{"compound": "Cs4Te5Se", "space_group": "Cm", "method": "PET-OMAD-S+D3(BJ) (machine-learned potential)", "volume [Å³/atom]": 38.2}
{"compound": "AgBSe2", "space_group": "I-42d", "system": "(110) face, 8.0-Å-thick slab", "method": "r2SCAN+D3(BJ)-ATM", "electron affinity [eV]": 3.64}